C3 Ti5 Zr1 (space group C2/m, monoclinic), isolated Fe solute atom by r²SCAN -> heat of solution of Fe 1.15 eV, heat of solution of Fe at saturation 1.61 eV, change of volume by one atom of Fe 9.7 Å³